| Crystal | Symmetry | System | Theory | Theoretical VBM–CBM gap [eV] | observed |
|---|---|---|---|---|---|
| Sn4PtS10 | C2/m | - | rev-vdW-DF2 | 1.12 | - |
| YPtPdIn | - | slab cut parallel to the (110) plane, about 12 Å thick, with aluminum in place of the outermost indium | HISS | 0.00 | - |
| Mo5S7SeTe2 | Cm | - | r2SCAN+rVV10+SOC | 0.86 | - |
| SrCa5Zn6 | Cmmm | (010) face, 7.8 Å slab | HSE12 | 0.00 | - |
| Y5HfN6 | C2/m | - | HSE | 0.00 | - |
| Ca2YGa6 | P6/mmm | (10-10) face, 19.0 Å slab | DFT-LDA | 0.00 | - |
| BiBr3 (bismuth bromide) | P2_1/c | - | PBE0@PBE | 4.16 | - |
| Hf4VC5 | - | slab cut parallel to the (001) plane, approx. thickness: 11 Å, orientation: {100} (parent cubic basis), substitution: Ge for outermost C | HSE | 0.00 | - |
| RbGeF2Cl | P2_1/m | (010) face, 12.0 Å slab | HSE | 4.72 | - |
| ZnSe (zinc selenide) | Pmmn | (010) face, 6.1 Å slab | mBEEF | 2.38 | bulk ZnSe (phase not stated): band gap = 2.82 eV (direct, low temperature) |
| CaPdMnGe2 | I-4m2 | (100) surface, 4.1 Å film | HSE | 0.00 | - |
| Ta4PtNi | - | (101) film, about 8 Å thick, with Co for the outermost Ni | GGA-PBEsol | 0.00 | - |
| Rb2K2Mg4Bi3Sb | I4mm | - | r²SCAN | 1.08 | - |
| Ti4CuNiAl6 | P-3m1 | - | HISS | 0.00 | - |
| BaSnS3 | Pm-3m | - | HSE | 0.00 | - |
| Sr4P2ClBr | P2/m | - | HSE | 2.31 | - |